NbW2Mo(010) slab (Immm, No. 71), film thickness 9.0 Å; DFT (PBEsol); electron work function: 4.66 eV